With revTPSS, we obtain for Hf4SnBN4 (I4/m, no. 87) a N(E) within ~0.2 eV of E_F of 0.275 states/eV per atom. With DFT-PBEsol, we obtain for Pd4CuIn5 (P3m1) (on the lattice of Ag4CuIn5) (remark: doubtful: a control may not isolate what it is meant to, or may not be quite as described) a N(E) within ~0.2 eV of E_F of 0.457 states/eV per atom. With hybrid DFT (HSE06), we obtain for Ca2PbBiO6 (R3, no. 146) a N(E) within ~0.2 eV of E_F of 0.144 states/eV per atom. With DFT (r2SCAN), we obtain for In3AsSb2 (Cm, no. 8) a N(E) within ~0.2 eV of E_F of 0.380 states/eV per atom.